Calculations on a bismuth substitutional on germanium in orthorhombic GeSe with r2SCAN+rVV10 with HSE06 band edges (remark: this method missed its lab check) yield a q_max (stable charge states) of 1 e and a lowest value of q among the stable charge states of -1 e. Calculations on Sn on As's site in luzonite Ga3AlAs4 (P-43m) (an ordered alloy) with DD-RSH-CAM (remark: this method missed its lab check) yield a q_max (stable charge states) of 1 e and a lowest value of q among the stable charge states of -1 e. With DD-RSH-CAM, we obtain for a copper substitutional on zinc in cubic ZnS (remark: a further charge may be stable; this method missed its lab check) a q_max (stable charge states) of 0.00 e and a lowest value of q among the stable charge states of -1 e. With DD-RSH-CAM, we obtain for a silicon substitutional on selenium in Zn7MgSe8 (F-43m, No. 216) (ordered alloy, 16e site, 4 Zn neighbours at a mean 2.47 Å) (remark: a further charge may be stable) a q_max (stable charge states) of 4 e and a lowest value of q among the stable charge states of -2 e. Calculations on Ag on Nb's site in B-Nb2O5 (C2/c) with DFT-HSE06 (remark: a further charge may be stable) yield a q_max (stable charge states) of 6 e and a lowest value of q among the stable charge states of -4 e. With DFT-HSE06, we obtain for a carbon substitutional on indium in AlInP2 (P-4m2, No. 115) (remark: this method missed its lab check) a q_max (stable charge states) of 1 e and a lowest value of q among the stable charge states of -1 e. Calculations on a zinc substitutional on gallium in Al3GaP4 (P-43m, No. 215) (chemically ordered alloy) with DD-RSH-CAM (remark: a further charge may be stable; this method missed its lab check) yield a q_max (stable charge states) of 0.00 e and a lowest value of q among the stable charge states of -1 e. With DFT-HSE06, we obtain for a platinum substitutional on gallium in AlGa7As8 (F-43m, No. 216) (ordered compound, not a random alloy, Wyckoff site 4a, 4 × As at d_avg = 2.46 Å) a q_max (stable charge states) of 1 e. Calculations on platinum at an interstitial site in cubic TiSrO3 with DD-RSH-CAM (remark: a lower state may be missing; a further charge may be stable; this method missed its lab check) yield a q_max (stable charge states) of 4 e and a lowest value of q among the stable charge states of 0.00 e. Calculations on a strontium substitutional on antimony in BiSbTe3 (P2/m, No. 10) (chemically ordered alloy) with DD-RSH-CAM (remark: this method missed its lab check) yield a q_max (stable charge states) of 0.00 e and a lowest value of q among the stable charge states of -1 e. With DD-RSH-CAM, we obtain for Sr on Si's site in Si2CN4 (Aea2) a q_max (stable charge states) of 4 e and a lowest value of q among the stable charge states of -2 e. With DD-RSH-CAM, we obtain for a rhodium substitutional on germanium in rutile GeO2 a q_max (stable charge states) of 1 e and a lowest value of q among the stable charge states of -1 e. Calculations on boron at an interstitial site in AlGaSb2 (P-4m2, No. 115) (chemically ordered alloy) with r2SCAN+rVV10 with HSE06 band edges (remark: a lower state may be missing; the guest may have taken a host atom's site; a further charge may be stable) yield a q_max (stable charge states) of 1 e. With r2SCAN with HSE06 band edges, we obtain for iron at an interstitial site in rhombohedral AlLaO3 (R-3c, No. 167) (remark: a lower state may be missing) a q_max (stable charge states) of 3 e and a lowest value of q among the stable charge states of 0.00 e. Calculations on a palladium substitutional on lithium in LiNbO3-type TaLiO3 with r2SCAN with HSE06 band edges (remark: a further charge may be stable) yield a q_max (stable charge states) of 3 e and a lowest value of q among the stable charge states of -1 e. With DD-RSH-CAM, we obtain for argon at an interstitial site in corundum-type Ga2O3 (remark: the carriers may be the host's own; a lower state may be missing; the guest may have taken a host atom's site; a further charge may be stable; this method missed its lab check) a q_max (stable charge states) of 4 e.